HISS run on Cu_i point defect near the interface of a-Al2O3 on a-InGaZnO4, distance to interface 1 = 1.2 Å, in a-InGaZnO4, CN(O) = 4 at q = +3, CN(O) = 3 at q = +1 (remark: one site in one model; the glass itself may hold the carrier; not converged with the cell's size) finished: thermodynamic transition level ε(+3/+2) relative to the valence band maximum of amorphous InGaZnO4 = 0.10 eV
TASK run on an O vacancy with added 2 F near the interface of amorphous HfO2 on amorphous InGaZnO4, 2.0 Å into the amorphous InGaZnO4 from interface 2 (remark: one site in one model; a metastable level in HSE06; the glass itself may hold the carrier; the defect moves or rebonds away from this site; involves a charge at which the stack's own anions bond to each other; the same calculation in HSE06 missed its lab check) finished: thermodynamic transition level ε(+2/+1) relative to the valence band maximum of amorphous InGaZnO4 = 0.94 eV
HISS run on interstitial O near the interface of a-SiO2 on a-InGaZnO4 (interface model 2), amorphous SiO2 layer, 0.4 Å away from interface 2, bonded to 2 oxygen when the charge is +2, and to 1 silicon and 2 zinc when it is -2 (remark: one site in one model; the same calculation in HSE06 missed its lab check) finished: thermodynamic transition level ε(+2/+1) relative to the valence band maximum of amorphous InGaZnO4 = 1.74 eV, thermodynamic transition level ε(+1/0) relative to the valence band maximum of amorphous InGaZnO4 = 1.73 eV